Computed values

DFT (r2SCAN) gives VNi in Cmmm, no. 65 a calculated density of 7.842 g/cc, a mean nearest-neighbor separation of 2.502 angstrom and an average distance between Ni and its 12 nearest neighbours of 2.543 angstrom.

DFT (PBEsol) predicts that Er2Ru3AuSn2 in P-4m2, no. 115 has a calculated density of 12.51 g/cc, a mean nearest-neighbor separation of 2.812 angstrom, a unit-cell parameter a of 4.616 angstrom, a c-axis lattice parameter of 6.680 angstrom, an average distance between Au and its 8 nearest neighbours of 2.892 angstrom and an average distance between Ru and its 8 nearest neighbours of 2.836 angstrom.

DFT (r2SCAN) predicts that AlGa3P2Sb2 in Pm, no. 6 has a calculated density of 4.631 g/cc, a mean nearest-neighbor separation of 2.435 angstrom, a unit-cell parameter a of 6.704 angstrom, a cell length b of 4.085 angstrom, a c-axis lattice parameter of 7.093 angstrom and a β (conventional cell) of 90.14 degrees.

DFT (r2SCAN) gives Nb3VO10 in P1, no. 1 a calculated density of 4.303 g/cc, a mean nearest-neighbor separation of 1.803 angstrom, a unit-cell parameter a of 5.476 angstrom, a cell length b of 5.477 angstrom, a c-axis lattice parameter of 6.582 angstrom and an average distance between Nb and its 6 nearest neighbours of 2.013 angstrom.

DFT (r2SCAN) gives Cd4FeOTe3Se in P1, no. 1 a calculated density of 5.845 g/cc, a mean nearest-neighbor separation of 2.390 angstrom, a unit-cell parameter a of 6.158 angstrom, a cell length b of 7.396 angstrom, a c-axis lattice parameter of 7.399 angstrom and an average distance between Se and its 4 nearest neighbours of 2.632 angstrom.

DFT (r2SCAN) predicts that LaY2Fe9 in R-3m, no. 166 has a calculated density of 7.041 g/cc, a mean nearest-neighbor separation of 2.640 angstrom, a unit-cell parameter a of 5.215 angstrom, a c-axis lattice parameter of 24.61 angstrom and an average distance between Fe and its 6 nearest neighbours of 2.555 angstrom.

DFT (r2SCAN) predicts that Hf4Zr3TiO4 in Cm, no. 8 has a calculated density of 10.04 g/cc, a mean nearest-neighbor separation of 2.266 angstrom, a unit-cell parameter a of 10.26 angstrom, a cell length b of 6.394 angstrom, a c-axis lattice parameter of 7.549 angstrom and a β (conventional cell) of 132.7 degrees.

rVV10 predicts that Zn2HgS3 in P1 has a calculated density of 5.759 g/cc, a mean nearest-neighbor separation of 2.369 angstrom, a unit-cell parameter a of 3.904 angstrom, a cell length b of 6.987 angstrom, a c-axis lattice parameter of 9.781 angstrom and an average distance between Hg and its 2 nearest neighbours of 2.476 angstrom.